Calculated properties

Compound; Space group; System; Method; Remark; Result
conversion of adsorbed cyclo[CCCHCHCH] to adsorbed CCHCHCHC on Al3Sc(111) terminated by both Al and Sc; -; -; r2SCAN+rVV10//rev-vdW-DF2; not checked against measurements; reaction energy with each species adsorbed separately 0.81 eV
AlBr2I adsorbed on the (110) facet of Al3Ti with Al as the terminating layer; -; -; optB88-vdW//rev-vdW-DF2; the same calculation in rev-vdW-DF2 missed its lab check on binding energies; "harmonic Gibbs free energy of adsorption at 10 Pa and 200 °C -0.90 eV; harmonic Gibbs free energy of adsorption at 10 Pa and 300 °C -0.63 eV; harmonic Gibbs free energy of adsorption at 10 Pa and 400 °C -0.36 eV"
one Nb-for-Al substitution 2.8 Å deep in RuAl(100) with Al termination; -; -; r2SCAN+rVV10 on rescaled rev-vdW-DF2 geometries; the same calculation in rev-vdW-DF2 missed its lab check on pure metals; "formation energy of substitutional Nb on the Al site (referenced to the elemental solids) -0.01 eV; energy of segregation from the corresponding site 5.8 Å deep to this site (negative if favorable) 0.26 eV"
tetragonal (P42/nmc) Hf0.5Zr0.5O2 with Lu on 12.5% of the cation sites and Ta on 12.5% of the cation sites; -; stress-free, one quasi-random Hf12Zr12Lu4Ta4O64 cell; LDA; not checked against measurements; mean optical dielectric constant 5.37
aqueous cleavage of the Si-O bond of SiF3-OSO2OH (a cluster model of SiO2 in sulfuric acid) by acid hydrolysis with H3O⁺; -; plus 3 explicit H2O, etchant conc. 1 M, proceeding associatively; r2SCAN-D4/SMD//B3LYP-D4; "this method missed its lab check; the change with temperature is unreliable; a lower path may exist; probably too high, as the hydronium must stay beside the bond"; "log10 of the per-bond transition state theory rate in s⁻¹ at 80 °C in 1 M etchant 8.7; log10 of the per-bond transition state theory rate in s⁻¹ at 160 °C in 1 M etchant 7.6"
free-standing single layer of 1T-SnS2 with one adsorbed bismuth atom; -; -; rev-vdW-DF2; "a shallow level, mostly set by the cell's size; depends on the cell's size; such values missed their lab check"; "trap level Et − Ev (+/0) 1.09 eV; trap depth Ec − Et (+/0) 0.40 eV; vacuum-aligned ε(+1/0) -5.86 eV"
H-passivated Si(100)-2×1 surface made up of H–Si–Si–H dimers; -; cell's unreacted Si-H bonds (6, held in place) around the step Si-H* + MoO2Cl2 → Si-MoO2Cl* + HCl, 1.2 nm² per periodic cell; PBEsol Born charges; "not checked against measurements; rough, from few k-points"; pre-reaction IR intensity summed over their stretching modes, with the field perpendicular to the surface 81 km/mol
gaseous NCl2; -; name: nitrogen dichloride; ωB97X-D3(BJ); -; "distance from the nitrogen centre to a ligand chlorine atom 1.683 Å; chlorine–nitrogen–chlorine angle 111 degrees"
orthorhombic ScNiSi3 (scandium nickel silicide); No. 65; DFT-r2SCAN optimised structure, c0 < a0 < b0; LAK; -; vF (Fermi-surface average) 7.07 ×10⁵ m/s
first intermediate along the pathway for aqueous Si–N cleavage by H3PO4 in SiCN modeled as the Si(NH2)3-N(CH3)SiH3 cluster; -; "3 further explicit waters, etchant at 1 mol/L, associative path; at this point: adduct"; B3LYP-D4/C-PCM; -; "r(Si–N_leaving) 1.734 Å; Si–O distance to the incoming group 1.666 Å; new bond–leaving group bond angle 113 degrees"
extra Sb atom on the surface of free-standing pentagonal monolayer PdSe2; -; -; HSE06; not checked against measurements; binding energy of the free neutral atom to the sheet (positive if bound) 1.42 eV
hexagonal Ru; No. 194; shear plane (0001), shear direction [1-100], constant isotropic confining pressure 8 GPa, all other stresses relaxed, stress and strain zeroed after pressurization; r2SCAN; -; frequency of the softest non-translational phonon mode in a small supercell under 12.2% shear strain (negative values denote imaginary modes) 3.08 THz
one Cd atom on suspended single-layer h-BN with a 21.8° tilt GB made of 5-7 rings, B-B bonded; -; initial adsorption site, atom arriving from below; r2SCAN+rVV10; this method missed its lab check; z − z_mid, with z_mid the mid-plane of the sheet -3.15 Å
the reaction HCOOH* + Cl* → HCOO* + HCl* on Mo(111); -; -; rev-vdW-DF2; "this method missed its lab check; freeing the products takes more than this barrier; no saddle, and the path may rise further; a reactant or product has no intact minimum"; ΔE_max of the proposed path vs. separately adsorbed reactants 1.11 eV
SnF4(001) slab; -; reaction Sn* + F* + HNMe2(g) → Sn(NMe2)* + HF(g) at a top Sn atom (originally bonded to 6 F), 1.65 nm² slab cell; r2SCAN+rVV10; not checked against measurements; reaction energy of the ligand uptake step 0.02 eV
CH2C(CH)OH_ads on platinum (111); -; -; rev-vdW-DF2; this method missed its lab check; reaction energy to form it from the gases CH4, H2O and H2 2.70 eV
gas-phase reaction Te(hmds)2 → Te(hmds) + hmds; -; hmds: bis(trimethylsilyl)amido; a collision-limit estimate on PBE0-D3(BJ); not checked against measurements; "upper bound on log10(k∞/s⁻¹) at 200 °C -3.1; upper bound on log10(k∞/s⁻¹) at 300 °C 1.4; upper bound on log10(k∞/s⁻¹) at 400 °C 4.5"
TiN(100) (clean surface); -; "reaction MoCl5 → MoCl4* + Cl* at a full inhibitor layer of butylphosphonic acid (bound by BuPO3H2 → PC4H10O3* + ½ H2; 5.6 per nm²), less one molecule per cell,, cell footprint 1.78 nm², gas pressure set to 10 Pa"; transition-state theory on r2SCAN+rVV10; "not checked against measurements; a product has no bond to the surface, and might desorb; an unconfirmed saddle; each molecule is taken to wait as the bound ion; with estimated vibrations"; log10 of the reverse rate constant in s⁻¹ at 400 °C 4.4
β-Si3N4 (0001) surface with NH2 and NH densities of 6.0 and 6.0 nm⁻², respectively; -; "reaction Hf-N-H* + Ti(NMe2)4 → Hf-N-Ti(NMe2)3* + HNMe2 (next cycle's ligand exchange; following N-H* + HfCl4 → N-HfCl3* + HCl and then N-HfCl3* + NH3 → N-HfCl2(NH2)* + HCl and then N-HfCl2(NH2)* + NH3 → N-HfCl(NH2)2* + HCl and then N-HfCl(NH2)2* + NH3 → N-Hf(NH2)3* + HCl; the grafted Hf is bonded to one N and two NH2 of the surface), in-plane supercell area 1.50 nm²"; r2SCAN+rVV10; -; product-state bond length of the newly formed Ti–N bond 1.91 Å
Si0.5Ge0.5(100)-(2×1) with H-capped dimers (one H per dimer atom) and adsorbed GeH4; -; adsorbed without dissociation, 0.82/nm²; r2SCAN+rVV10; one random arrangement of the alloy; "d_min(Ge_ads···H_surf), nonbonded 3.08 Å; maximum adsorption-induced Ge–H bond length change 0.006 Å"
amorphous In-Ga mixed oxide with a molar In-to-Ga ratio of 1:1; -; pristine structure; r2SCAN; "such values missed their lab check; a learned potential made the glass"; "average magnitude of the ¹⁷O quadrupole coupling constant C_Q (mean of 4 melt-quenched structures) 4.19 MHz; mean ¹⁷O QCC magnitude (C_Q, lowest of 4 quenched configurations) 4.03 MHz; ¹⁷O ⟨abs(C_Q)⟩ (max over 4 quenched cells) 4.43 MHz; scatter (1σ) of the mean size of the quadrupole coupling C_Q of ¹⁷O (over 4 quenched samples) 0.17 MHz; mean size of the quadrupole coupling C_Q of ⁷¹Ga (mean over 4 quenched samples) 16.2 MHz; mean size of the quadrupole coupling C_Q of ⁷¹Ga (lowest of 4 quenched samples) 15.3 MHz"
reaction of Si(NH2)3–N(CH3)SiH3 (model compound for SiCN) with HF and the H3O⁺ ion that cleaves the Si–N linkage in water; -; with 3 extra water molecules treated explicitly, 1 mol L⁻¹ preassembled etchant, via an associative pathway; LC-ωPBE-D3(BJ)/SMD//B3LYP-D4; "this method missed its lab check; probably overstates the barrier, as another protonated group would leave first; a lower path may exist; ωB97M-V's Si-N barriers are far below those from measured etch rates"; "largest free energy barrier at 25 °C measured from the reactants or any preceding minimum 45.5 kJ mol⁻¹; log10 of the per-bond transition state theory rate in s⁻¹ at 25 °C with 1 M preformed etchant complex 4.8"
hexagonal La2O3; No. 164; substitutional F impurity at the O site, charge 0, spin 1/2, on the O site with 6 La at a mean 2.73 Å, about C3v symmetry, nucleus: O with 4 La at 2.33 to 2.46 Å, 2.46 Å from the atom with the most spin, mean of 3 alike; PBEsol on HSE06 geometries; "this charge is never the stable one; the defect's images may have set the spin's place"; "isotropic part of the ¹⁷O hyperfine tensor -0.23 MHz; ¹⁷O anisotropic HFCC A_aniso (A∥ = A_iso + 2A_aniso) -2.64 MHz; integrated spin magnetization in the atom's Voronoi volume 0.053 electrons"
monoclinic InGaZnO4 (indium gallium zinc oxide); No. 10; substitutional S impurity at the O site, Ga and Zn ordered in rows, charge +3, spin 1/2, on the O site with 3 In and 1 Zn at a mean 2.12 Å, about C1 symmetry; HSE06; this charge is never the stable one; "combined contribution of all gallium atoms to the net spin magnetisation 0.00 electrons; combined contribution of all indium atoms to the net spin magnetisation 0.01 electrons; combined contribution of all oxygen atoms to the net spin magnetisation 0.46 electrons; combined contribution of all sulfur atoms to the net spin magnetisation 0.48 electrons; combined contribution of all zinc atoms to the net spin magnetisation 0.04 electrons"